Calculated properties

## WMoSe2Te2 in P3m1
rev-vdW-DF2 results
calculated lowest direct bandgap: 0.654 eV

## 3R-indium monoselenide
PBEsol+D3 results
cell volume per atom: 27.8 Å³ per atom

## VSnS4 in Cmmm, No. 65
PBEsol results
unit-cell edge length a: 8.041 angstrom
b: 8.058 angstrom
c-axis lattice parameter: 3.734 angstrom
density ρ: 4.090 g/cm³
average distance from each atom to its closest neighbor: 2.373 angstrom
shortest center-to-vertex distance in the V coordination polyhedron: 2.337 angstrom

## Ru3Ir2NiCu2 in C222, No. 21
revPBE results
average DOS within approximately ±0.2 eV of the Fermi level: 1.203 states/eV per atom

## gold in Fm-3m, No. 225
PBEsol results
unit-cell edge length a: 4.103 angstrom
density ρ: 18.94 g/cm³
average distance from each atom to its closest neighbor: 2.901 angstrom
lab value: a = 4.079 Å (fcc, 298 K, X-ray diffraction), density = 19.3 g/cm³ (pure)

## zinc-blende SiGe
GFN1-xTB (tight binding) results
arithmetic mean of the Voigt and Reuss shear moduli: 39.02 GPa
VRH Young's modulus: 100.0 GPa
elastic stiffness constant C11: 114.3 GPa
elastic stiffness constant C12: 57.39 GPa
elastic stiffness constant C44: 48.20 GPa

## Hg4TeSe3 in P-43m
PBEsol results
remark: without LO-TO splitting
highest phonon wavenumber at q = 0 (without LO–TO splitting): 162 1/cm

## Pb4SSe3 in Pmm2, No. 25
B3LYP results
calculated E_gap: 1.44 eV

## CoNiAu2Sn4 in P2/m, No. 10
r2SCAN results
shortest center-to-vertex distance in the Au coordination polyhedron: 2.648 angstrom
largest Au–ligand distance in the first coordination shell: 2.857 angstrom

## InGaBSb3 in Cm, No. 8
optB88-vdW results
average DOS within approximately ±0.4 eV of the Fermi level: 0.111 states/eV per atom

## PbGe5C6 in P3m1, No. 156
GFN1-xTB (tight binding) results
Θ_D (elastic): 525.2 K

## InGaSn2O6 in R3, No. 146
SevenNet-0 (machine-learned potential) results
lowest q = 0 optical phonon frequency ν_opt (minus sign if imaginary): 78.24 1/cm

## Mn2NiAgAl4 in Pmmm, No. 47
PBE results
calculated E_gap: 0.00 eV

## CoHg5O6 in P3m1, No. 156
CHGNet 0.3.0 (machine-learned potential) results
remark: doubtful: it relaxed to a cell whose proportions differ from the given one's by over 8%
lowest q = 0 optical phonon frequency ν_opt (minus sign if imaginary): 20.13 1/cm

## zinc-blende tin carbide in F-43m, No. 216
HSE06@PBE results
calculated lowest direct bandgap: 1.538 eV

## Pt4PdNi3Si8 in Pm, -0.8% biaxial strain in the (001) plane
PBE results
average DOS within approximately ±0.4 eV of the Fermi level: 0.260 states/eV per atom